Calculated properties

Compound & System & Method & Remark & Result \\
\hline
(0001) surface of β-Si$_{3}$N$_{4}$ with OH and NH coverages of 6.0 and 6.0 nm⁻² & C atom (bonded to 2 H, C and Ga; one of 3 alike) of intact adsorbed GaEt3, surface coverage 0.67 nm⁻² & r2SCAN+rVV10 & the surface is metastable, as it has a lower form & bond distance R(C–H) 1.10 Å; C–C bond length 1.53 Å; bond distance R(C–Ga) 1.99 Å; height relative to the topmost heavy atom of the surface before adsorption 2.5 Å \\
amorphous HfO$_{2}$ surface with F at an areal density of 6.7 atoms/nm² & C atom (bonded to 3 H and Si; one of 2 alike) of intact adsorbed SiMe2(NMe2)2, surface coverage 0.84 nm⁻² & r2SCAN+rVV10 & one small patch, and a learned potential made the glass; the surface is metastable, as it has a lower form & bond distance R(C–H) 1.09 Å; bond distance R(C–Si) 1.86 Å; height relative to the topmost heavy atom of the surface before adsorption 0.2 Å \\
(0001) face of ruthenium with 25% of its hcp hollows filled by oxygen in a 2×2 superstructure & C atom (bonded to H, 2 C and Mo; one of 2 alike) of intact adsorbed Mo(C6H6)2, surface coverage 0.99 nm⁻² & r2SCAN+rVV10 & partly dissociated, with a bond stretched by over 18%; at best metastable, as a reacted form is lower; a bond of the surface opens & bond distance R(C–H) 1.09 Å; shortest C–C bond length 1.42 Å; longest C–C bond length 1.45 Å; bond distance R(C–Mo) 2.40 Å; height relative to the topmost heavy atom of the surface before adsorption 2.1 Å \\
hydrogen-passivated Si$_{0.5}$Ge$_{0.5}$(100)-2×1 surface (one H on each dimer atom) & C atom (in C9H17N2Zr; bonded to H, 2 C and Zr; one of 5 alike) of the adsorbed product of the step Si-H* + ZrCp(NMe2)3 → Si-Zr(C5H5)(NMe2)2* + HNMe2, surface coverage 0.82 nm⁻² & r2SCAN+rVV10 & one random arrangement of the alloy; the product may have lower forms & bond distance R(C–H) 1.08 Å; shortest C–C bond length 1.41 Å; longest C–C bond length 1.42 Å; bond distance R(C–Zr) 2.52 Å; height relative to the topmost heavy atom of the surface before adsorption 3.7 Å \\
bare Ge(100) in the p(2×2) buckled-dimer reconstruction & C atom (bonded to H, 2 C and Mg; C-C 1.42 Å, C-Mg 2.33 Å; one of 5 alike) of intact adsorbed MgCp2, surface coverage 0.78 nm⁻² & r2SCAN+rVV10 & partly dissociated, with a bond stretched by over 18% & bond distance R(C–H) 1.08 Å; height relative to the topmost heavy atom of the surface before adsorption 3.5 Å \\
hydroxylated anatase TiO$_{2}$(001) surface (4.7 terminal OH/nm²) & C atom (in C3H8O2Ti; bonded to 3 H and C; one of 2 alike) of the adsorbed product of the step (O)2Ti(OiPr)2* + H2O → (O)2Ti(OH)(OiPr)* + iPrOH (earlier: Ti(OiPr)4 binds at O-H and loses OiPr as iPrOH, then the grafted group loses OiPr as iPrOH to another O-H), surface coverage 0.78 nm⁻² & r2SCAN+rVV10 & the real surface's full reconstruction is left out; the product may have lower forms & bond distance R(C–H) 1.09 Å; C–C bond length 1.52 Å; height relative to the topmost heavy atom of the surface before adsorption 2.6 Å \\